First-principles data

Cu2NiP4PtSr4 (space group Imm2) ((001) biaxial strain, ε = -1%) was studied in GGA-PBEsol, where its lowest Γ-point phonon frequency excluding acoustic modes (imaginary reported as negative) equals 81.12 1/cm. RbSr2O6At (space group R-3) was studied in PET-MAD-S 1.6 (machine-learned potential), where its lowest Γ-point phonon frequency excluding acoustic modes (imaginary reported as negative) equals 84.57 1/cm. MgZnS2 (space group I-42d) (+2% uniaxial strain along [110]) was studied in PET-OMat-S (machine-learned potential), where its lowest Γ-point phonon frequency excluding acoustic modes (imaginary reported as negative) equals 98.63 1/cm. CTa2V (space group P6_3/mmc) was studied in GGA-PBEsol, where its lowest Γ-point phonon frequency excluding acoustic modes (imaginary reported as negative) equals -75.62 1/cm.